DFT results

r2SCAN meta-GGA predicts that rhombohedral ordered Mg0.4Zn0.6Te [R3m] (remark: doubtful: it includes the strain energy of another functional's geometry) has a ΔHf of -0.74 eV atom⁻¹.
revPBE predicts that orthorhombic Ti4MoZr3Si8 [Pmm2] has a ΔHf of -0.44 eV atom⁻¹.
r²SCAN+rVV10 predicts that trigonal WNbSe4 [P-3m1] (remark: doubtful: it includes the strain energy of another functional's geometry) has a ΔHf of -0.78 eV atom⁻¹.
r²SCAN+D3(BJ) gives Si2CGe [P3m1] a ΔHf of 0.33 eV atom⁻¹.
r2SCAN meta-GGA gives Nb2MnCoSb2 [R3m] (remark: doubtful: it includes the strain energy of another functional's geometry) a ΔHf of -0.28 eV atom⁻¹.
DFT (PBEsol) predicts that orthorhombic WTa2Si3 [Cmcm] has a ΔHf of 0.12 eV atom⁻¹.
DFT (PBEsol) gives tetragonal WO3 [P-421m] a ΔHf of -2.21 eV atom⁻¹. Measurements on WO3 (P21/c) find a formation enthalpy of -201.45 kcal/mol (298 K, yellow form).
PBE+U gives orthorhombic NiCuCs3O4 [Cmcm] a ΔHf of -1.29 eV atom⁻¹.
DFT-LDA predicts that Ca2SbTaO6 [I4/m] has a ΔHf of -2.82 eV atom⁻¹.
vdW-DF-C09 gives tetragonal RbLuTe2 [I4/mcm] (remark: doubtful: it includes the strain energy of another functional's geometry) a ΔHf of -1.21 eV atom⁻¹.
DFT (PBE) gives cubic Sr2NaO6Br [Fm-3m] (remark: doubtful: it includes the strain energy of another functional's geometry) a ΔHf of -1.28 eV atom⁻¹.
revTPSS gives orthorhombic In8AuPd [C222] (remark: doubtful: it includes the strain energy of another functional's geometry) a ΔHf of -0.12 eV atom⁻¹.
SevenNet-l3i5 (machine-learned potential) predicts that tetragonal Cd4Sb2O [I4/mmm] (remark: doubtful: it relaxed to a cell whose proportions differ from the given one's by over 8%) has a ΔHf of -0.19 eV atom⁻¹.
r²SCAN+rVV10 gives YSc4N5 [Immm] (remark: doubtful: it includes the strain energy of another functional's geometry) a ΔHf of -2.21 eV atom⁻¹.
PET-OMat-S (machine-learned potential) gives tetragonal ordered Hg0.5Zn0.5Te [P-4m2] a ΔHf of -0.30 eV atom⁻¹.
DFT (PBE) gives tetragonal Nb4CN2 [I4/mmm] a ΔHf of -0.90 eV atom⁻¹.
RPBE predicts that tetragonal BiAgNa2Sb2 [P-4m2] has a ΔHf of -0.18 eV atom⁻¹.
DFT (PBEsol) gives monoclinic NiPdIr2Ge4 [Pm] a ΔHf of -0.40 eV atom⁻¹.
DFT-LDA predicts that trigonal In3NPAs [P3m1] has a ΔHf of -0.03 eV atom⁻¹.
DFT-LDA predicts that monoclinic ordered Sc0.5Al0.5N [Cm] has a ΔHf of -1.82 eV atom⁻¹.
SevenNet-0 (machine-learned potential) gives D022 NbAl3 [I4/mmm] a ΔHf of -0.42 eV atom⁻¹.
vdW-DF2 predicts that Ir3Co3Al2 [P-6m2] (remark: doubtful) has a ΔHf of -0.29 eV atom⁻¹.
SCAN predicts that hexagonal Pt2Ge [P63/mmc] (remark: doubtful: it includes the strain energy of another functional's geometry) has a ΔHf of -0.25 eV atom⁻¹.
DFT (PBEsol) predicts that Al2SeS [Pmn21] has a ΔHf of -0.70 eV atom⁻¹.
optB88-vdW predicts that orthorhombic CuSn5O6 [Pmm2] (remark: doubtful: it includes the strain energy of another functional's geometry) has a ΔHf of -1.28 eV atom⁻¹.
DFT (PBEsol) gives orthorhombic Ti2ZrBa3O9 [Cmmm] (remark: doubtful: it includes the strain energy of another functional's geometry) a ΔHf of -3.23 eV atom⁻¹.
MACE-MPA-0+D3(BJ) (machine-learned potential) predicts that monoclinic ZrY2O5 [C2/c] has a ΔHf of -3.67 eV atom⁻¹.
DFT (PBEsol) gives trigonal SnHf2Ba3O9 [P-3m1] a ΔHf of -3.05 eV atom⁻¹.
PET-MAD-S 1.6 (machine-learned potential) predicts that monoclinic AlInNSb [Cm] (remark: doubtful: it includes the strain energy of another functional's geometry) has a ΔHf of -0.25 eV atom⁻¹.
MACE-MPA-0 (machine-learned potential) predicts that SrCaSb4O12 [P-31m] has a ΔHf of -2.10 eV atom⁻¹.
DFT (PBEsol) gives Hf2RhGa [Pmmm] a ΔHf of -0.61 eV atom⁻¹.
DFT-LDA predicts that cubic VAlO3 [Pm-3m] has a ΔHf of -2.19 eV atom⁻¹.